1. Ge₃Si₅C₄ (space group Pm), under 5 GPa: LDA density of states N(E) averaged over approximately E_F ± 0.4 eV 0.169 states/eV per atom
2. Hf5CuSn3 (space group P63/mcm), +2% biaxial strain in the (0001) plane: r2SCAN density of states N(E) averaged over approximately E_F ± 0.4 eV 0.687 states/eV per atom, strain energy per atom 13.98 meV per atom, half-trace of the in-plane stress tensor (compression negative) 5.241 GPa
3. Ta₃AlC₂ (space group P6₃/mmc), under uniaxial strain of -1.5% in the [0001] direction: PBEsol density of states N(E) averaged over approximately E_F ± 0.4 eV 0.213 states/eV per atom, strain energy per atom 3.257 meV per atom, applied uniaxial stress (σ > 0 for tension) -5.130 GPa
4. NbMoAl₁₀ (space group R3̄), under uniaxial strain of -3% in the [0001] direction: LDA density of states N(E) averaged over approximately E_F ± 0.4 eV 0.205 states/eV per atom